Computed values

At the HSE level, an interstitial N atom close to the interface between SiO₂ and Si(001) (model no. 2) (1.3 Å into the Si from interface 1, bonded to 3 Si at charge +1, bonded to 3 Si at charge -1) (remark: one site in one model; the defect moves or rebonds away from this site) shows a net spin moment (charge state -1) of 0.00 μB, a length of the N atom's shortest bond, to Si (charge state -1) of 1.681 Å and an intrinsic atomic orbital (IAO) charge of the N atom (charge state -1) of -1.11 e.
At the RPBE//rev-vdW-DF2 level, Si₃H₈* → SiH₃SiHSiH₃* + H* on Ni/Si-terminated NiSi(111) with 1.9 acac per nm² (1.54 nm² cell, acac: acetylacetonate) shows a reverse activation barrier from the separately adsorbed products of 1.21 eV.
According to collision theory for hard spheres 5 Å across, the gas-phase insertion reaction of SiHCl with Ga(CH₃)₃ giving Ga(SiHClCH₃)(CH₃)₂ (remark: not checked against measurements; no saddle was found, and the real rate may be far lower; may be far slower at low pressure) has a log10 of an upper bound on the rate constant in cm³ molecule⁻¹ s⁻¹ (100 °C, high-pressure limit) of -9.5, a log10 of an upper bound on the rate constant in cm³ molecule⁻¹ s⁻¹ (200 °C, high-pressure limit) of -9.4, a log10 of an upper bound on the rate constant in cm³ molecule⁻¹ s⁻¹ (300 °C, high-pressure limit) of -9.4 and a log10 of an upper bound on the rate constant in cm³ molecule⁻¹ s⁻¹ (400 °C, high-pressure limit) of -9.3.
According to r²SCAN+rVV10, the rearranged bare (0001) surface of β-Si₃N₄ after bromine replaces 1.3 nitrogen atoms per square nanometer in a ratio of 3 Br to one N (surface area of 1.50 nm² per cell) (remark: a rebuilt layer, which a real surface needn't reach; from a provisional projection) has a mean ICOHP of the intact back bonds to N before the modification (surface Si bonded to 1 Br of the added atoms) of -7.50 eV and a mean ICOHP of the intact back bonds to N after the modification (surface Si bonded to 1 Br of the added atoms) of -7.89 eV.
At the r²SCAN + one-dimensional multiphonon theory with HSE06 coupling level, a Tc-for-Ge substitution in argutite (GeO₂) (spin state with total moment 2 μB for defect charge +1 and 3 μB for defect charge 0) (remark: depends on where the coupling is taken; such values missed their lab check badly, and real capture can be far faster) shows a direct multiphonon capture cross-section at 300 K (hole capture at charge 0) of 7.4e-19 cm².
According to PBEsol ΔSCF on r²SCAN+rVV10 geometries, a C atom (in C3H8O2V; bonded to 3 H and C; one of 2 alike) of the adsorbed product of the step O-VO(OiPr)2* → O-VHO(OiPr)* + Me2C=O (earlier: VO(OiPr)3 binds at O-H and loses OiPr as iPrOH) on silanol-terminated SiO₂ (α-cristobalite, (101) face) with 4.9 single ≡Si–OH sites per nm² (coverage = 0.61/nm2) (remark: its lab check passed, but had no case like this; the product may have lower forms) has a core-level C 1s binding energy (from the vacuum level of the adsorbate-free surface, calibrated to one measured line) of 290.25 eV.
According to r²SCAN+rVV10, Si(110), with one H on each top Si atom, after replacing 7.2 H per nm² by I (1.25 nm² cell) (remark: a rebuilt layer, which a real surface needn't reach) has a mean Bader charge before the modification (surface Si bonded to 1 I of the added atoms) of 0.67 e, a mean Bader charge after the modification (surface Si bonded to 1 I of the added atoms) of 0.46 e, a mean length of the intact back bonds to Si before the modification (surface Si bonded to 1 I of the added atoms) of 2.345 Å and a mean length of the intact back bonds to Si after the modification (surface Si bonded to 1 I of the added atoms) of 2.354 Å.
At the HSE level, an O vacancy in the interfacial region of orthorhombic HfO₂(100) on amorphous Al₂O₃ (distance to interface 2 = 5.1 Å, in a-Al₂O₃, Al coordination number 3) (remark: one site in one model; a lower structure may be missing; this method missed its lab check) shows a transition level above valence band of orthorhombic HfO2 (+2/0) of 3.33 eV, a transition level below conduction band of orthorhombic HfO2 (+2/0) of 2.70 eV, a transition level above valence band of amorphous Al2O3 (+2/0) of 2.98 eV and a transition level below conduction band of amorphous Al2O3 (+2/0) of 2.46 eV.
According to PBEsol + Landauer transport, W solute at the fcc Ir Σ7 (321)[1̄11] STGB (sitting substitutionally on Ir positions, solute excess counted as 1.21 solute atoms per nm²) (remark: the same calculation in r2SCAN missed its lab check on pure metals' clean boundaries; the solute hardly binds there; the solute's site lies off the boundary plane; may not be converged) has a specific resistance added to the clean boundary's of 0.069 fΩ m², a specific resistance of 0.792 fΩ m², a mean electron reflection probability of 61.5 % and a Landauer conductance per area of 0.7768 ×10¹⁵ S/m².
According to HSE06 on r²SCAN geometries, oxygen on the arsenic sublattice at the Al-core 90° Shockley partial dislocation in AlAs (F4̄3m) (Burgers vector 1/6⟨112⟩, line along ⟨110⟩, glide plane (111), core structure: glide set, with the double-period reconstruction, one defect per 16.1 Å of line) (remark: the same calculation in r2SCAN missed its lab check in Si; includes the potential of a charged line, which depends on the cell) has a binding energy to the dislocation (positive if they attract, Fermi level 0.94 eV above the valence band) of 1.49 eV and a binding energy to the dislocation (positive if they attract, Fermi level 1.68 eV above the valence band) of 1.00 eV.
At the r²SCAN+rVV10 level, Os_1 on Cu(110) (remark: this method missed its lab check on barriers; the adatom is metastable, as it's lower once it enters or rearranges the surface) shows a barrier for exchange with a surface atom of 0.314 eV.
According to r²SCAN+rVV10, the band of the symmetric N-H stretch of NH2 bonded to two Hf (one mode per cell) at the reacting site before the step N-H* + SiMe3(NMe2) → N-SiMe3* + HNMe2 on aminated monoclinic HfO₂(001) with 3.8 bridging NH₂ and 3.8 bridging OH per nm² (in-plane cell area of 1.1 nm²) (remark: such values missed their lab check in r2SCAN+rVV10) has a harmonic wavenumber of 3474 cm-1, an anharmonic wavenumber (Morse estimate) of 3316 cm-1 and a harmonic wavenumber with D in place of H of 2512 cm-1.